{"formula": "Y substituting for Zr paired with an O vacancy at the 180° domain wall on (010) in polar orthorhombic (Pca2₁) ZrO2", "case": "with tetragonal displacements inverted across the wall and no slip of the polar layers, giving local Pbca order, defect associate of charge +1 occupying (0, 0, 0) and (0.25, -0.25, -0.25) in reduced coordinates of the nonpolar parent, 3-fold coordinated oxygen site, 54 Å² of wall per associate", "xc": "r2SCAN+rVV10", "remark": "the defect changes its form as the wall passes", "shortest yttrium bond at the most stable domain-wall position [Å]": 2.24, "QB(Y), lowest-energy site at the wall [e]": 2.27, "shortest bond length of Y in the energetically favoured domain [Å]": 2.24, "Y Bader charge in the more stable domain [e]": 2.27}